Computed values

Formula	System	Theory	Remark	Result
bare Co(0001) slab	surface Co atom (bonded to 9 Co, and to O and C of the adsorbate; level with the adsorbate-free surface's top heavy atom; one of 2 alike) beside the adsorbed product of the step Mo(CO)6 → Mo(CO)5* + CO*, θ = 1.19 nm⁻²	PBEsol ΔSCF on r²SCAN+rVV10 geometries	its lab check passed, but had no case like this; the product may have lower forms; about the mean of a spin-split line	Co 2p3/2 chemical shift referenced to the substrate's own Co 2p3/2 line -0.09 eV
clean CoSi2(111) surface with Si–Co–Si trilayer termination	surface Co atom (bonded to 7 Si, and to Cl of the adsorbate; 0.5 Å below the adsorbate-free surface's top heavy atom; one of 2 alike) beside intact adsorbed SnCl4, θ = 0.91 nm⁻²	PBEsol ΔSCF on r²SCAN+rVV10 geometries	its lab check passed, but had no case like this; partly dissociated, with a bond stretched by over 18%; at best metastable, as a reacted form is lower	Co 2p3/2 chemical shift referenced to the substrate's own Co 2p3/2 line -0.28 eV
bare Rh(111)	Co atom (bonded to N and 3 C) of intact adsorbed Co(CO)3(NO), coverage 1.01 per nm²	RPBE ΔSCF on r²SCAN+rVV10 geometries	not checked against measurements; at best metastable, as a reacted form is lower; less sure for a transition metal in a compound	ΔBE(Co 2p3/2) vs. Co bonded to N and 3 C in Co(CO)3(NO)(g) (adsorbate-free surface work function added) -3.49 eV
clean NiSi(010) slab (Miller indices referred to the Pnma cell with b shortest)	Co atom (bonded to 4 C and Co) of intact adsorbed dicobalt hexacarbonyl tert-butylacetylene, θ = 0.44 nm⁻²	PBEsol ΔSCF on r²SCAN+rVV10 geometries	not checked against measurements; the thin slab distorts; the surface is metastable, as it has a lower form; partly dissociated, with a bond stretched by over 18%; a bond of the surface opens; less sure for a transition metal in a compound	core-level Co 2p3/2 binding-energy shift (relative to Co bonded to 5 C and Co in gaseous CCTBA, after adding the adsorbate-free surface's work function) -2.38 eV